r2SCAN gives the rubidium cadmium rhodium fluoride RbCdRhF6 (Imma, no. 74) a density-of-states mass of conduction electrons of 4.6 mₑ, a conduction-band effective DOS at 300 K of 2.5e+20 cm⁻³, a ΔE to next CB of 1.01 eV, an effective mass of a hole (m*h) of 5.1 mₑ, an effective hole mass for density of states calculations of 11 mₑ and an effective DOS Nv (T = 300 K) of 9.4e+20 cm⁻³.
r²SCAN+rVV10 gives the cesium lead cadmium chloride Cs3PbCd2Cl9 (P-3m1, no. 164) a density-of-states mass of conduction electrons of 0.33 mₑ, a conduction-band effective DOS at 300 K of 4.7e+18 cm⁻³, a ΔE to next CB of 1.70 eV, an effective mass of a hole (m*h) of 0.76 mₑ, an effective hole mass for density of states calculations of 1.2 mₑ and an effective DOS Nv (T = 300 K) of 3.2e+19 cm⁻³.
r2SCAN predicts that the silver scandium chromium oxide AgScCr2O8 (I-4m2, no. 119) has a density-of-states mass of conduction electrons of 1.4 mₑ, a conduction-band effective DOS at 300 K of 4.2e+19 cm⁻³, a ΔE to next CB of 0.21 eV, an effective mass of a hole (m*h) of 2.8 mₑ, an effective hole mass for density of states calculations of 2.5 mₑ and an effective DOS Nv (T = 300 K) of 9.9e+19 cm⁻³.
r2SCAN gives Ho3YN4 (Pm-3m) a density-of-states mass of conduction electrons of 0.58 mₑ, a conduction-band effective DOS at 300 K of 1.1e+19 cm⁻³, a ΔE to next CB of 0.00 eV, an effective mass of a hole (m*h) of 0.49 mₑ, an effective hole mass for density of states calculations of 1.2 mₑ and an effective DOS Nv (T = 300 K) of 3.3e+19 cm⁻³.
r2SCAN predicts that the thallium chromium rhodium oxide TlCr2RhO8 (P-3m1, no. 164) has a density-of-states mass of conduction electrons of 9.4 mₑ, a conduction-band effective DOS at 300 K of 7.2e+20 cm⁻³, a ΔE to next CB of 0.14 eV, an effective mass of a hole (m*h) of 1.9 mₑ, an effective hole mass for density of states calculations of 7.6 mₑ and an effective DOS Nv (T = 300 K) of 5.2e+20 cm⁻³.
r²SCAN+rVV10 predicts that Na4Ge2Se5 (P-1) has a density-of-states mass of conduction electrons of 1.1 mₑ, a conduction-band effective DOS at 300 K of 2.8e+19 cm⁻³, a ΔE to next CB of 0.57 eV, an effective mass of a hole (m*h) of 3.2 mₑ, an effective hole mass for density of states calculations of 6.6 mₑ and an effective DOS Nv (T = 300 K) of 4.3e+20 cm⁻³.
r2SCAN predicts that BaBe2AsP (I4mm) has a density-of-states mass of conduction electrons of 0.77 mₑ, a conduction-band effective DOS at 300 K of 1.7e+19 cm⁻³, a ΔE to next CB of 0.28 eV, an effective mass of a hole (m*h) of 0.35 mₑ, an effective hole mass for density of states calculations of 0.85 mₑ and an effective DOS Nv (T = 300 K) of 2e+19 cm⁻³.
r²SCAN+rVV10 predicts that C8H16N6S2 (C2/c, no. 15) has a density-of-states mass of conduction electrons of 4.0 mₑ, a conduction-band effective DOS at 300 K of 2e+20 cm⁻³, a ΔE to next CB of 0.32 eV, an effective mass of a hole (m*h) of 3.3 mₑ, an effective hole mass for density of states calculations of 3.0 mₑ and an effective DOS Nv (T = 300 K) of 1.3e+20 cm⁻³.